Simulation summary

tetragonal Mn2RhS4 in P4122 by r2SCAN meta-GGA => mean Bader charge (Mn) 1.28 e, mean Bader charge (Rh) 0.65 e, mean Bader charge (S) -0.80 e
tetragonal HfPd6Pt in P4/mmm by r2SCAN meta-GGA => mean Bader charge (Hf) 1.87 e, mean Bader charge (Pd) -0.26 e, mean Bader charge (Pt) -0.30 e
cubic Mn3Sn in Pm-3n by r2SCAN meta-GGA => mean Bader charge (Mn) 0.27 e, mean Bader charge (Sn) -0.80 e
triclinic C12H9BrN2 in P-1 by r2SCAN+rVV10 => mean Bader charge (C) 0.17 e, mean Bader charge (H) 0.14 e, mean Bader charge (N) -1.30 e, mean Bader charge (Br) -0.73 e
trigonal Fr2AmF6 in P-3m1 by r2SCAN meta-GGA => mean Bader charge (Fr) 0.95 e, mean Bader charge (Am) 2.61 e, mean Bader charge (F) -0.75 e
rhombohedral BiAuS2 in R-3m by r2SCAN+rVV10 => mean Bader charge (Bi) 1.41 e, mean Bader charge (Au) 0.17 e, mean Bader charge (S) -0.79 e
orthorhombic SrCoN in Pnma by r2SCAN meta-GGA => mean Bader charge (Sr) 1.45 e, mean Bader charge (Co) 0.13 e, mean Bader charge (N) -1.58 e
tetragonal Fe2Pt3Ag in P4/mmm by r2SCAN meta-GGA => mean Bader charge (Fe) 0.84 e, mean Bader charge (Pt) -0.63 e, mean Bader charge (Ag) 0.20 e